{"compound": "zinc-blende BeTe (100) grown on tetragonal ZnSiAs2 (100), lattice match 4", "method": "r2SCAN+rVV10", "remark": "not checked against measurements", "valence band offset ΔEv (positive if lower in ZnSiAs2) [eV]": 0.26, "conduction band offset ΔEc (positive if lower in ZnSiAs2) [eV]": 0.97}
{"compound": "chalcopyrite MgGeAs2 (110) grown on tetragonal MgSiAs2 (110)", "method": "HSE06", "remark": "not checked against measurements", "valence band offset ΔEv (positive if lower in MgSiAs2) [eV]": 0.19, "conduction band offset ΔEc (positive if lower in MgSiAs2) [eV]": -0.04}
{"compound": "monoclinic Ga2O3 (100) grown on rock-salt MgO (100)", "method": "r2SCAN+rVV10 with HSE06 band edges", "remark": "this method missed its lab check", "valence band offset ΔEv (positive if lower in MgO) [eV]": -0.53, "conduction band offset ΔEc (positive if lower in MgO) [eV]": -3.05}
{"compound": "cubic CuI (100) grown on cubic InP (100), lattice match 2", "method": "r2SCAN+rVV10", "remark": "not checked against measurements", "valence band offset ΔEv (positive if lower in InP) [eV]": 1.20, "conduction band offset ΔEc (positive if lower in InP) [eV]": 1.68}
{"compound": "cubic CeO2 (111) grown on cubic BAs (111)B", "method": "r2SCAN+rVV10 with HSE06 band edges", "valence band offset ΔEv (positive if lower in BAs) [eV]": -2.87, "conduction band offset ΔEc (positive if lower in BAs) [eV]": -1.14}
{"compound": "tetragonal CdZnTe2 (112) [zincblende (110)] grown on cubic InAs (110), lattice match 2", "method": "HSE06", "remark": "not checked against measurements", "valence band offset ΔEv (positive if lower in InAs) [eV]": -0.09, "conduction band offset ΔEc (positive if lower in InAs) [eV]": 1.15}
{"compound": "cubic CsH (100) grown on orthorhombic CuSbS2 (001)", "method": "r2SCAN+rVV10 with HSE06 band edges", "valence band offset ΔEv (positive if lower in CuSbS2) [eV]": 0.66, "conduction band offset ΔEc (positive if lower in CuSbS2) [eV]": 2.24}
{"compound": "orthorhombic LaInO3 (100) grown on cubic BaSnO3 (110)", "method": "HSE06", "remark": "this method missed its lab check", "valence band offset ΔEv (positive if lower in BaSnO3) [eV]": 0.40, "conduction band offset ΔEc (positive if lower in BaSnO3) [eV]": 2.17, "observed": "the interface of BaSnO3 with LaInO3 (perovskite): conduction band offset 1.6 eV (in size, approximate)"}
{"compound": "I-4 ZnGa2Te4(100) on F-43m LuNiSb(100)", "method": "r2SCAN+rVV10 with HSE06 band edges", "valence band offset ΔEv (positive if lower in LuNiSb) [eV]": -0.53, "conduction band offset ΔEc (positive if lower in LuNiSb) [eV]": 0.67}
{"compound": "tetragonal InGaP2 (100) [zincblende (110)] grown on cubic GaP (110)", "method": "r2SCAN+rVV10", "remark": "not checked against measurements", "valence band offset ΔEv (positive if lower in GaP) [eV]": 0.21, "conduction band offset ΔEc (positive if lower in GaP) [eV]": -0.19}
{"compound": "Pnma LaGaO3(110) on P3121 GeO2(10-10)", "method": "r2SCAN+rVV10 with HSE06 band edges", "valence band offset ΔEv (positive if lower in GeO2) [eV]": 1.41, "conduction band offset ΔEc (positive if lower in GeO2) [eV]": 1.49}
{"compound": "PuBr3-type DyCl3 (021) grown on cubic CaF2 (111)", "method": "r2SCAN+rVV10 with HSE06 band edges", "remark": "4f levels left out", "valence band offset ΔEv (positive if lower in CaF2) [eV]": 2.76, "conduction band offset ΔEc (positive if lower in CaF2) [eV]": -1.95}